First-principles data

YAs, (001)-oriented film, thickness ~12 Å, Lu replacing the outermost Y atoms; DFT (r2SCAN); electron work function 4.15 eV